Simulation summary

With r²SCAN, we obtain for a beryllium–vacancy defect pair (Be(Ga)–V(As)) in zinc-blende GaAs (#216) (net charge +2 e) (remark: such values missed their lab check; one k-point can split like atoms by about 0.3 eV) an initial-state EB(defective) − EB(pristine) for As 3d, averaged over 3 atoms 2.8 Å from the defect center of 0.17 eV, an initial-state EB(defective) − EB(pristine) for As 3d, averaged over 2 atoms 4.3 Å from the defect center of 0.57 eV and an initial-state EB(defective) − EB(pristine) for As 3d, averaged over 3 atoms 5.4 Å from the defect center of 0.61 eV.
Calculations on a silicon–silicon defect pair (Si(Al)–Si(Al)) in cubic AlAs (net charge 0 e) with r²SCAN (remark: such values missed their lab check; one k-point can split like atoms by about 0.3 eV) yield an initial-state EB(defective) − EB(pristine) for As 3d, averaged over 2 atoms 5.5 Å from the defect center of -0.10 eV.
With r²SCAN, we obtain for a beryllium–vacancy defect pair (Be(Ga)–V(As)) in CuAu-type In₀.₅Ga₀.₅As (q = 0, mostly random alloy modeled by alternating In/Ga (001) layers) (remark: such values missed their lab check; one k-point can split like atoms by about 0.3 eV) an initial-state EB(defective) − EB(pristine) for As 3d, averaged over 2 atoms 2.8 Å from the defect center of -0.17 eV, an initial-state As 3d core-level shift ΔEB with respect to the perfect crystal for the atom at 2.9 Å from the defect centre of -0.28 eV, an initial-state EB(defective) − EB(pristine) for As 3d, averaged over 2 atoms 4.2 Å from the defect center of 0.13 eV and an initial-state EB(defective) − EB(pristine) for As 3d, averaged over 2 atoms 4.4 Å from the defect center of 0.21 eV.